Calculated properties

CH₃C(CH₂)OH on the (10-11) surface of ruthenium; optB88-vdW//rev-vdW-DF2 (remark: the same calculation in rev-vdW-DF2 missed its lab check); adsorption energy (negative if bound): -1.66 eV; formation energy (against CH4(g), H2O(g) and H2(g)): 1.65 eV